First-principles data

DFT-PBE gives AlGaAsSb (11-20) (#156) (6.3 Å film) (remark: doubtful: it includes the strain energy of another functional's geometry) a specific surface energy of 0.46 J m-2.

DFT-PBE gives Ga2InAs3 (11-20) (#156) (4.2 Å film) a specific surface energy of 0.39 J m-2.

SevenNet-l3i5 (machine-learned potential) gives Hf4CN (100) (#65) (3.8 Å film) a specific surface energy of 1.66 J m-2.

PET-OMAD-S (machine-learned potential) predicts that the (100) surface of CoNiSi4 (C2/m) (12.4 Å film) has a specific surface energy of 1.49 J m-2.

DFT-PBEsol gives ordered SnS0.5Se0.5 (100) (#31) (8.2 Å film) (remark: doubtful: it includes the strain energy of another functional's geometry) a specific surface energy of 0.41 J m-2.

DFT-PBEsol gives the (11-20) surface of HfGa (P-6m2) (7.8 Å film) (remark: doubtful: it includes the strain energy of another functional's geometry) a specific surface energy of 1.50 J m-2.

DFT (LDA) predicts that cadmium sulphide (11-20) (#194) (11.5 Å film) (remark: doubtful: it includes the strain energy of another functional's geometry) has a specific surface energy of 0.66 J m-2.

DFT-PBE predicts that the (110) surface of ZnCdO2 (P4/mmm) (9.2 Å film) has a specific surface energy of 0.38 J m-2.